Simulation summary

Crystal & Symmetry & System & Theory & Result \\
\hline
hexagonal perovskite barium nickel trioxide & - & -2% biaxial strain parallel to (11-20) & TPSSh & calculated smallest valence-to-conduction band gap at the same k-point 2.532 eV \\
MoPd3Si2 & P4/mmm, #123 & - & SevenNet-l3i5 (machine-learned potential) & average volume per atom 14 Å³ per atom \\
Y3GaO6 & Cmc21 & +1.6% uniaxial strain along [100] & GGA-PBEsol & average volume per atom 13 Å³ per atom \\
Cd6S2SeTe3 & P3m1, #156 & - & GW (G0W0@HSE06) & calculated smallest valence-to-conduction band gap at the same k-point 1.251 eV \\
TaAsP & P2/c, #13 & uniaxially strained by +1.6% along [010] & r²SCAN & calculated Eg 0.0 eV \\
C4H12Ag2N4O8Pt & P2_1/c, #14 & - & DD-RSH-CAM & calculated Eg 5.4 eV \\
Rb3KCa2Pb2 & Pm, #6 & +0.5% biaxial strain parallel to (100) & HSE & calculated Eg 0.0 eV \\
HfTiPd4 & P4/mmm & - & GGA-PBEsol & average volume per atom 16 Å³ per atom \\